## cubic GaAs, substitutional oxygen on the arsenic site next to substitutional silicon on the arsenic site, charge -1, spin 1/2, about C1 symmetry, nucleus: Ga with 3 As at 2.46 to 2.47 Å, with the most spin
DFT-HSE06 results
remark: this charge is never the stable one; the isotropic part lacks core polarization
principal ⁶⁹Ga hyperfine value (smallest in size): 1746 MHz
principal ⁶⁹Ga hyperfine value (middle in size): 1746 MHz
principal ⁶⁹Ga hyperfine value (largest in size): 1977 MHz

## β-Ga2O3 (C2/m), Fe on Ga's site next to Hf on Ga's site, charge +1, spin 5/2, on the Ga site with 6 O at a mean 2.00 Å and the Ga site with 6 O at a mean 2.00 Å, about C1 symmetry, nucleus: Ga with 4 O at 1.83 to 1.86 Å, 3.29 Å from the atom with the most spin
DFT-HSE06 results
remark: the isotropic part lacks core polarization
principal ⁶⁹Ga hyperfine value (smallest in size): 4.22 MHz
principal ⁶⁹Ga hyperfine value (middle in size): 4.81 MHz
principal ⁶⁹Ga hyperfine value (largest in size): 7.01 MHz